DFT results

## ZrTi2Nb2N5 (space group R3m), +3% shear strain between [0001] and [1-100]
PBE results
mean nearest-neighbor separation: 2.150 Å
minimum distance from Ti to its nearest neighbors: 2.112 Å
maximum first-shell bond length around titanium: 2.180 Å

## L11 CuNi (space group R-3m)
LDA results
formation energy from the elements: 0.00 eV per atom

## sapphire (aluminium oxide), (0001)-plane biaxial strain: -1.2%
LAK results
effective mass of electrons: 0.39 mₑ

## Au1 Rb1 Se1 (space group Cmcm), sheared by +1.5% between the [001] and [010] axes
PET-OMAD-S (machine-learned potential) results
E_strain: 0.269 meV per atom
shearing stress (τ): 0.174 GPa